DFT results

At the SevenNet-0 (machine-learned potential) level, the (10-10) surface of Li5Al4 (space group P-3m1) (3.8 Å film) shows a surface energy of 0.70 J/m².
According to PET-OMat-S (machine-learned potential), a (11-20)-oriented CdGeN2 surface (space group P3m1, #156) (t_film = 4.9 Å) has a surface energy of 0.73 J/m².